Simulation summary

AgBO2 (110) [I-42d] (11.5 Å thick) was studied in TASK, where its electron affinity χ equals 3.1 eV.
RbNa2Bi (010) [Pmmn] (10.8 Å thick) was studied in DFT (PBEsol), where its electron affinity χ equals 2.6 eV.
Within HISS, the (11-20) surface of YSiO [R-3m] (5.6 Å film) is found to have an electron affinity χ of 3.4 eV.
The (11-20) surface of Mg2Cd2S3Te [P3m1] (10.5 Å film) was studied in r2SCAN+D3(BJ), where its electron affinity χ equals 3.5 eV.
Within DFT (r2SCAN), K2S3 (100) [Cmc21] (3.6 Å thick) is found to have an electron affinity χ of 2.6 eV.
The (100) surface of InGa4As2Sb3 [I-4m2] (4.3 Å film) was studied in HISS, where its electron affinity χ equals 3.9 eV.
A 2D slab of TiS2 [C2/m] (N = 3 layers) was studied in DFT (r2SCAN), where its electron affinity χ equals 5.9 eV.
The (010) surface of Fr2Na3Br5 [C2/m] (4.7 Å film) was studied in hybrid DFT (HSE06), where its electron affinity χ equals 1.3 eV.
Within r2SCAN+D3(BJ), a 2D slab of SiTe2 [P21/c] (1-layer slab) is found to have an electron affinity χ of 3.6 eV.
A 2D slab of V2MnBr6 [C2/m] (N = 2 layers) was studied in SOGGA (remark: not the ground state), where its electron affinity χ equals 4.2 eV.
CsPSSe2 (110) [Immm] (11.4 Å thick) was studied in hybrid DFT (HSE06), where its electron affinity χ equals 2.9 eV.
Within TASK, FrGaS2 (001) [C2/c] (10.9 Å thick) is found to have an electron affinity χ of 1.2 eV.
Within HISS+SOC, the (100) surface of Cs2TiClBr5 [I4mm] (3.7 Å film) is found to have an electron affinity χ of 3.9 eV.
Al2SSe2 (110) [Imm2] (10.8 Å thick) was studied in rMS-RPBEl, where its electron affinity χ equals 3.7 eV.
Within hybrid DFT (HSE06), PbSn2Te3 (010) [Immm] (9.5 Å thick) is found to have an electron affinity χ of 3.6 eV.
A (001) film of Ba4PbAt4 (about 11 Å thick (on the ordered crystal's own axes), with Br for the outermost At) was studied in WC, where its electron affinity χ equals 2.4 eV.
CoPtF6 (10-10) [R-3] (7.2 Å thick) was studied in HISS, where its electron affinity χ equals 8.1 eV.
Within SOGGA, a 2D slab of AsP is found to have an electron affinity χ of 4.0 eV.
Within DFT (PBEsol), Ta2VO6 (010) [C2/m] (7.4 Å thick) is found to have an electron affinity χ of 2.9 eV.
A sheet of TiSnPtS6 [R3] (4 layers) was studied in HSEsol (remark: doubtful: the cells may differ in a second way, such as a distortion that only some of them made, so their differences needn't come from the stated change), where its electron affinity χ equals 5.4 eV.
LiCaBi (100) [Pnma] (3.8 Å thick) was studied in hybrid DFT (HSE06), where its electron affinity χ equals 1.9 eV.
Within DFT-LDA, the (111) surface of vacancy-ordered double perovskite Cs2HfBr6 [Fm-3m] (6.2 Å film) is found to have an electron affinity χ of 3.1 eV.
Within SCAN, the (11-20) surface of Mg4CdTe5 [R3m] (9.1 Å film) is found to have an electron affinity χ of 3.3 eV.
The (100) surface of CsRbPdSe2 [Imm2] (3.8 Å film) was studied in rev-vdW-DF2, where its electron affinity χ equals 3.2 eV.
Within DFT (PBEsol), Na4HgP2 (11-20) [R-3m] (9.9 Å thick) is found to have an electron affinity χ of 2.7 eV.
RbCa2Cl5 (100) [Immm] (10.5 Å thick) was studied in BLYP+D3(BJ), where its electron affinity χ equals 1.4 eV.
Pb2Ti3O8 (110) [C2/m] (5.3 Å thick) was studied in r2SCAN+rVV10, where its electron affinity χ equals 2.8 eV.
Cu2SiS2Se (010) [Imm2] (22.0 Å thick) was studied in vdW-DF-cx, where its electron affinity χ equals 4.1 eV.
Within HSE03+SOC, ScTaCo2Bi2 (100) [Pmn21] (8.6 Å thick) is found to have an electron affinity χ of 3.8 eV.
A sheet of InGaSeTe [P3m1] (2 layers) was studied in HISS (remark: doubtful), where its electron affinity χ equals 4.8 eV.
Within hybrid DFT (HSE06), CsTl2NbTe4 (100) [I-42m] (12.3 Å thick) is found to have an electron affinity χ of 3.7 eV.
The (11-20) surface of MgPb4S2Se3 [R3m] (8.3 Å film) was studied in r2SCAN+rVV10 (remark: doubtful: the cells may differ in a second way, such as a distortion that only some of them made, so their differences needn't come from the stated change), where its electron affinity χ equals 3.2 eV.